DFT results

| Formula | Space group | Case | Functional | Remark | Result |
|---|---|---|---|---|---|
| VSn3SSe7 | Cm | sheet, 2 layers | r2SCAN+D3(BJ) | - | density of states within about 0.2 eV of the Fermi energy 0.191 states/eV per atom; spin polarization near the Fermi level 49.65 %; maximum local spin moment 1.248 μ_B |
| ScZrRuIr | F-43m, #216 | (110) surface plane, 4.5 Å film | HSE06 hybrid DFT | - | density of states within about 0.2 eV of the Fermi energy 0.380 states/eV per atom |
| Co3CuAl4 | P2/m, #10 | (110) surface plane, 9.2 Å film | HSE06 hybrid DFT | - | density of states within about 0.2 eV of the Fermi energy 0.304 states/eV per atom |
| Sr2Pd2Ga | - | (100)-oriented film, about 10 Å thick (on the ordered crystal's own axes) | r2SCAN meta-GGA | - | density of states within about 0.2 eV of the Fermi energy 0.486 states/eV per atom |
| IrNi3 | P4/mmm, #123 | (110) surface plane, 7.3 Å film | r2SCAN+rVV10 | - | density of states within about 0.2 eV of the Fermi energy 1.147 states/eV per atom; spin polarization near the Fermi level -54.65 %; maximum local spin moment 1.069 μ_B |
| MgSc2N | P6_3/mmc, #194 | (11-20) surface plane, 8.0 Å film | GAM | - | density of states within about 0.2 eV of the Fermi energy 1.022 states/eV per atom |
| Ti2CoCu | Fm-3m, #225 | (110) surface plane, 8.4 Å film | HSE06 hybrid DFT | - | density of states within about 0.2 eV of the Fermi energy 0.544 states/eV per atom |
| D03 Fe3Ge | - | (110) surface plane, 6.0 Å film | HSE06 hybrid DFT | - | density of states within about 0.2 eV of the Fermi energy 0.316 states/eV per atom; maximum local spin moment 3.184 μ_B |
| Y2RhNiAl | Imm2, #44 | (100) surface plane, 4.1 Å film | mBEEF | doubtful | density of states within about 0.2 eV of the Fermi energy 0.739 states/eV per atom |
| Sc3SiN | P4/mbm, #127 | (100) surface plane, 6.0 Å film | HSE06 hybrid DFT | - | density of states within about 0.2 eV of the Fermi energy 0.544 states/eV per atom |
| CoPt3 | I4/mmm | (100) surface, 3.8 Å film | r2SCAN meta-GGA | doubtful | density of states within about 0.2 eV of the Fermi energy 0.742 states/eV per atom; spin polarization near the Fermi level -18.56 % |
| PtPd5Ag4 | P4/mmm | (110) surface, 5.9 Å film | HSE06 hybrid DFT | - | density of states within about 0.2 eV of the Fermi energy 0.490 states/eV per atom |
| Mg3Y3Au2Ga | P-62m, #189 | - | r2SCAN-L | doubtful | density of states within about 0.2 eV of the Fermi energy 0.614 states/eV per atom |
| MgNbCo2 | Fm-3m | - | r2SCAN+rVV10 | - | density of states within about 0.2 eV of the Fermi energy 0.401 states/eV per atom; mean magnitude of the group velocity on the Fermi surface 3.878 10⁵ m/s; spin polarization near the Fermi level 80.34 %; maximum local spin moment 0.888 μ_B |
| ScZr2Co | Pnma | (100) surface, 15.4 Å film | DFT-LDA | - | density of states within about 0.2 eV of the Fermi energy 1.274 states/eV per atom |
| BaCo2Si2 | - | (101)-oriented film, about 11 Å thick (on the ordered crystal's own axes) | DFT (PBEsol) | - | density of states within about 0.2 eV of the Fermi energy 0.518 states/eV per atom |
| HfZrSn | Pnma, #62 | (010) surface plane, 9.6 Å film | DFT (PBEsol) | - | density of states within about 0.2 eV of the Fermi energy 1.208 states/eV per atom |
| LaIrSn3 | - | (100)-oriented film, about 10 Å thick (on the ordered crystal's own axes) | HSE12 | - | density of states within about 0.2 eV of the Fermi energy 0.350 states/eV per atom |
| Pd8AuIn2 | C2/m, #12 | (110) surface plane, 7.7 Å film | r2SCAN meta-GGA | - | density of states within about 0.2 eV of the Fermi energy 0.518 states/eV per atom |
| Nb2VSe4 | C2/m, #12 | - | r2SCAN meta-GGA | not the ground state | density of states within about 0.2 eV of the Fermi energy 0.398 states/eV per atom; spin polarization near the Fermi level 45.66 %; maximum local spin moment 2.244 μ_B |
| Mn2Pt6Ni | Fmmm, #69 | - | DFT (PBEsol) | not the ground state | density of states within about 0.2 eV of the Fermi energy 0.931 states/eV per atom; spin polarization near the Fermi level 41.68 %; maximum local spin moment 3.364 μ_B |
| TaNbC | P3m1 | (11-20) surface, 7.8 Å film | HSE06 hybrid DFT | - | density of states within about 0.2 eV of the Fermi energy 0.358 states/eV per atom |
| CaLaIrCu | Amm2, #38 | (110) surface plane, 8.6 Å film | BEEF-vdW | - | density of states within about 0.2 eV of the Fermi energy 0.552 states/eV per atom |
| NiCuZnAl | P4mm, #99 | (110) surface plane, 8.2 Å film | r2SCAN-L | - | density of states within about 0.2 eV of the Fermi energy 0.398 states/eV per atom |
| TaIr5 | Cmmm | (010) surface, 5.8 Å film | DFT (PBEsol) | - | density of states within about 0.2 eV of the Fermi energy 0.952 states/eV per atom |
| LaGa3 | C2/m, #12 | - | DFT-LDA | - | density of states within about 0.2 eV of the Fermi energy 0.227 states/eV per atom |
| Zr2O | P-3m1, #164 | (11-20) surface plane, 4.9 Å film | DFT-LDA | - | density of states within about 0.2 eV of the Fermi energy 0.770 states/eV per atom |
| UPtSn | P-62m, #189 | - | HSE06 hybrid DFT | - | density of states within about 0.2 eV of the Fermi energy 0.380 states/eV per atom; spin polarization near the Fermi level 62.99 %; maximum local spin moment 2.622 μ_B |
| HfZrAuAg | P4mm, #99 | (110) surface plane, 4.9 Å film | r2SCAN meta-GGA | - | density of states within about 0.2 eV of the Fermi energy 0.953 states/eV per atom |
| Rh8Ni | I4/mmm, #139 | (001) surface plane, 5.6 Å film | HISS | - | density of states within about 0.2 eV of the Fermi energy 0.645 states/eV per atom |
| Cu2PSe4 | I-42m, #121 | (101) surface plane, 9.7 Å film | MS-B86bl | - | density of states within about 0.2 eV of the Fermi energy 0.785 states/eV per atom |
| SrRhCoSi2 | I-4m2, #119 | (100) surface plane, 8.0 Å film | r2SCAN meta-GGA | - | density of states within about 0.2 eV of the Fermi energy 0.496 states/eV per atom |